Simulation summary

With PBE+D3(BJ), we obtain for the molybdenum tungsten sulfide MoWS₄ [P-6m2] (-0.5% biaxial strain in the (0001) plane) an energy relative to the unstrained cell of 0.798 meV/atom and a mean in-plane stress, positive in tension of -1.487 GPa.

Calculations on the potassium yttrium copper sulfide KY₂CuS₄ [Cmcm] (+0.5% biaxial strain in the (001) plane) with PET-OMAD-S+D3(BJ) (machine-learned potential) yield an energy relative to the unstrained cell of 0.412 meV/atom and a mean in-plane stress, positive in tension of 0.612 GPa.

Calculations on Cd3Hg2Se5 [I-4m2] (-1.2% biaxial strain in the (110) plane) with Stillinger-Weber (force field) yield an energy relative to the unstrained cell of 2.079 meV/atom and a mean in-plane stress, positive in tension of -1.007 GPa.

Calculations on Al2 As1 P1 [R3m] (-1% biaxial strain in the (0001) plane) with DFT-PBEsol yield an energy relative to the unstrained cell of 2.436 meV/atom and a mean in-plane stress, positive in tension of -1.775 GPa.

With DFT-PBE, we obtain for Ti₄Co₅Pt intermetallic [P4/mmm] (+3% biaxial strain in the (001) plane, other dimensions held) (remark: doubtful) an energy relative to the unstrained cell of 27.25 meV/atom.

Calculations on AgCu₂Sn intermetallic [Pm] (+3.6% uniaxial strain along [001]) with DFT-r2SCAN (remark: doubtful) yield an energy relative to the unstrained cell of 2.919 meV/atom.

With SevenNet-l3i5 (machine-learned potential), we obtain for the niobium titanium oxide NbTi₃O₈ [P2/m] (+1% biaxial strain in the (010) plane) an energy relative to the unstrained cell of 2.199 meV/atom and a mean in-plane stress, positive in tension of 3.134 GPa.

With GFN1-xTB (tight binding), we obtain for Ge1 Si1 Sn2 [P-4m2] (-1.5% biaxial strain in the (001) plane) an energy relative to the unstrained cell of 2.798 meV/atom and a mean in-plane stress, positive in tension of -1.069 GPa.

With DFT-PBE, we obtain for Pb2ZrTiO6 [Pmm2] (+0.5% biaxial strain in the (001) plane) an energy relative to the unstrained cell of 0.257 meV/atom and a mean in-plane stress, positive in tension of 0.607 GPa.

With CHGNet 0.3.0 (machine-learned potential), we obtain for a nanosheet of tungsten telluride WTe₂ (+0.8% biaxial strain in its plane) an energy relative to the unstrained cell of 0.827 meV/atom and a mean in-plane stress, positive in tension of 0.408 N/m.

Calculations on AuAg₃In intermetallic [R3m] (+1.5% biaxial strain in the (0001) plane) with DFT-PBEsol (remark: doubtful) yield an energy relative to the unstrained cell of 3.108 meV/atom.

Calculations on tetragonal PbTiO₃ [P4mm] (+1.6% uniaxial strain along [001], other dimensions held) with revPBE yield an energy relative to the unstrained cell of 0.210 meV/atom and a uniaxial stress, positive in tension of 0.671 GPa.

With GFN1-xTB (tight binding), we obtain for rutile TiO2 [P42/mnm] (-3% biaxial strain in the (100) plane) an energy relative to the unstrained cell of 13.16 meV/atom and a mean in-plane stress, positive in tension of -7.636 GPa.

Calculations on Al4P3As [I-42m] (+1% biaxial strain in the (001) plane, other dimensions held) with MACE-MPA-0 (machine-learned potential) yield an energy relative to the unstrained cell of 2.711 meV/atom and a mean in-plane stress, positive in tension of 2.005 GPa.

With PET-MAD-S 1.6 (machine-learned potential), we obtain for RuCuAl₄ intermetallic [P2₁/m] (-1.5% uniaxial strain along [001]) an energy relative to the unstrained cell of 1.710 meV/atom and a uniaxial stress, positive in tension of -2.103 GPa.

Calculations on the silver bismuth iodide AgBiI₄ [Imma] (+1.5% shear strain between [100] and [001]) with vdW-DF yield an energy relative to the unstrained cell of 0.164 meV/atom and a shear stress of 0.081 GPa.

With MACE-MPA-0+D3(BJ) (machine-learned potential), we obtain for Bi2Sb2S3Te3 [Cm] (+2% biaxial strain in the (010) plane, other dimensions held) an energy relative to the unstrained cell of 5.237 meV/atom and a mean in-plane stress, positive in tension of 1.330 GPa.

Calculations on Si2CGe [Pmm2] (+4.5% shear strain between [100] and [001]) with PET-MAD-S 1.6 (machine-learned potential) yield an energy relative to the unstrained cell of 10.40 meV/atom and a shear stress of 4.713 GPa.

With PET-OMat-S (machine-learned potential), we obtain for GeHf5N8 [I-4] (-1.5% biaxial strain in the (001) plane) an energy relative to the unstrained cell of 2.637 meV/atom and a mean in-plane stress, positive in tension of -1.530 GPa.

Calculations on Pb5 S4 Se1 [R-3m] (+1.6% uniaxial strain along [1-100]) with MACE-MPA-0 (machine-learned potential) yield an energy relative to the unstrained cell of 1.101 meV/atom and a uniaxial stress, positive in tension of 0.802 GPa.

With DFT-PBEsol, we obtain for LiNbO3 [P4mm] (+1.12% shear strain between [001] and [110]) an energy relative to the unstrained cell of 0.177 meV/atom and a shear stress of 0.423 GPa.

With PET-OMat-S (machine-learned potential), we obtain for W₆Mo intermetallic [Fmmm] (+2% biaxial strain in the (010) plane, other dimensions held) an energy relative to the unstrained cell of 25.17 meV/atom and a mean in-plane stress, positive in tension of 11.91 GPa.

Calculations on the mercury zinc sulfide HgZnS₂ [P3m1] (-3.6% biaxial strain in the (0001) plane) with PBE+U yield an energy relative to the unstrained cell of 19.87 meV/atom and a mean in-plane stress, positive in tension of -3.737 GPa.

Calculations on the niobium vanadium arsenide Nb₃V₃As₂ [R32] (+1.6% uniaxial strain along [11-20]) with DFT-PBE yield an energy relative to the unstrained cell of 2.478 meV/atom and a uniaxial stress, positive in tension of 3.330 GPa.

Calculations on Ge2 Hf1 Si2 Ti3 [Pm] (-1.5% biaxial strain in the (001) plane) with PET-OMAD-S (machine-learned potential) yield an energy relative to the unstrained cell of 5.237 meV/atom and a mean in-plane stress, positive in tension of -3.613 GPa.

With SevenNet-l3i5 (machine-learned potential), we obtain for the strontium zinc germanide SrZn₂Ge₂ [I4/mmm] (-2% uniaxial strain along [100]) an energy relative to the unstrained cell of 1.300 meV/atom and a uniaxial stress, positive in tension of -0.996 GPa.

Calculations on the cesium lithium scandium chloride Cs₂LiScCl₆ [R-3m] (+2.4% biaxial strain in the (10-10) plane) with DFT-PBEsol yield an energy relative to the unstrained cell of 3.688 meV/atom and a mean in-plane stress, positive in tension of 0.882 GPa.

With MACE-MPA-0 (machine-learned potential), we obtain for FeSb₃ skutterudite (+4.5% shear strain between [110] and [001]) an energy relative to the unstrained cell of 5.790 meV/atom and a shear stress of 1.710 GPa.

Calculations on the bismuth telluride Bi₈Te₉ [R-3m] (+2% biaxial strain in the (0001) plane) with r²SCAN+D3(BJ) yield an energy relative to the unstrained cell of 5.591 meV/atom and a mean in-plane stress, positive in tension of 1.264 GPa.

Calculations on As1 Fe4 P1 [P4mm] (+1.2% biaxial strain in the (001) plane) with DFT-PBEsol (remark: doubtful) yield an energy relative to the unstrained cell of 2.621 meV/atom.

With SevenNet-l3i5+D3(BJ) (machine-learned potential), we obtain for Si5GeN8 [Pm] (+1.5% biaxial strain in the (001) plane) an energy relative to the unstrained cell of 5.906 meV/atom and a mean in-plane stress, positive in tension of 5.811 GPa.

With MEAM (force field), we obtain for L10 NiCu [P4/mmm] (-1% uniaxial strain along [110]) an energy relative to the unstrained cell of 0.384 meV/atom and a uniaxial stress, positive in tension of -1.072 GPa.